With PBEsol, we obtain for Ba<sub>3</sub>F<sub>8</sub>O<sub>6</sub>PbW<sub>2</sub> in No. 1 (in the Ba<sub>3</sub>CaW<sub>2</sub>O<sub>6</sub>F<sub>8</sub> lattice) (remark: doubtful) a hole mass (harmonic mean over directions) of 3.671 m_e.